Calculated properties

Task: estimate the DFT-PBEsol result for ordered Sc0.2Al0.8N (No. 71).
Answer: mean atomic volume 8.9 Å³ per atom

Q: What does DFT-HSE06 give for C40 CrSi2 (P6222) (-1.5% biaxial strain in the (0001) plane)?
A: The lattice parameter along the a axis is 4.282 angstrom, the lattice parameter c is 6.326 angstrom, the ρ is 5.365 g/cm³, the mean distance to the closest neighbouring atom is 2.443 angstrom, the shortest center-to-vertex distance in the Cr coordination polyhedron is 2.445 angstrom and the maximum distance from Cr to its first-shell neighbors is 2.477 angstrom.
When unstrained CrSi2 (P6222) is measured, the density is 4.99 g/cm³ (298 K, X-ray density). When unstrained CrSi2 (hexagonal, P6222) is measured, a = 4.428, c = 6.363 Å.